Mn at the Zr position (Mn_Zr) in monoclinic ZrO2 (space group P2_1/c, #14) (net spin 3 μB at charge 0 and 4 μB at charge -1) was studied in HSE06 (remark: such energies were too low in their lab check), where its vertical transition energy for radiative electron capture, initial charge state 0 equals 2.02 eV and its vertical photoionization energy for electron emission from charge state -1 equals 4.64 eV.